First-principles data

r2SCAN+U predicts that AgCuFeO<sub>4</sub> [C2/m] has a minimum copper–oxygen bond distance d<sub>min</sub> of 1.87 Å, a minimum iron–oxygen bond distance d<sub>min</sub> of 1.87 Å and a minimum silver–oxygen bond distance d<sub>min</sub> of 2.17 Å. r2SCAN predicts that NbMn<sub>2</sub>Ga<sub>5</sub> [I4/mmm] has a minimum manganese–gallium bond distance d<sub>min</sub> of 2.59 Å and a minimum niobium–gallium bond distance d<sub>min</sub> of 2.73 Å. r2SCAN predicts that Pu<sub>2</sub>Ir<sub>3</sub>Al [R-3m] has a minimum iridium–aluminum bond distance d<sub>min</sub> of 2.54 Å and a NN Pu–Pu separation of 2.84 Å. r2SCAN predicts that Co<sub>2</sub>NiSi<sub>2</sub> [P4/mbm] has a minimum cobalt–silicon bond distance d<sub>min</sub> of 2.26 Å and a minimum nickel–silicon bond distance d<sub>min</sub> of 2.45 Å. r2SCAN predicts that Ba2Ag2Al [C2/c] has a minimum silver–aluminum bond distance d<sub>min</sub> of 2.78 Å and a minimum barium–silver bond distance d<sub>min</sub> of 3.41 Å. r2SCAN+rVV10 predicts that BaPbTeSe [P4/mmm] has a minimum barium–selenium bond distance d<sub>min</sub> of 3.26 Å and a minimum lead–tellurium bond distance d<sub>min</sub> of 3.26 Å. r2SCAN+U+rVV10 predicts that Mn(SO<sub>4</sub>)<sub>2</sub>·2H<sub>2</sub>O [P-1] has a minimum hydrogen–oxygen bond distance d<sub>min</sub> of 0.99 Å, a minimum sulfur–oxygen bond distance d<sub>min</sub> of 1.44 Å and a minimum manganese–oxygen bond distance d<sub>min</sub> of 1.86 Å. r2SCAN+rVV10 gives Rb2AgCmBr6 [Fm-3m] a minimum silver–bromine bond distance d<sub>min</sub> of 2.79 Å, a minimum Cm–Br interatomic distance of 2.82 Å and a minimum rubidium–bromine bond distance d<sub>min</sub> of 3.96 Å.